Formula  System  Method  Remark  per-cell infrared absorption intensity for light polarized normal to the surface [km/mol]
α-cristobalite SiO2(101) with a single-silanol density of 4.9 nm⁻²  band of the C-C stretch of CH3 bonded to C (the lower in wavenumber of 2 such; 2 modes per cell) at the reacting site after the step O-SiMe3* + [AlMe2(OiPr)]2 → O-Al2Me3(OiPr)2* + SiMe4 (earlier: SiMe3(NMe2) binds at O-H and loses NMe2 as HNMe2), cell area 1.6 nm²  r2SCAN+rVV10  not checked against measurements; the product may have lower forms  2.4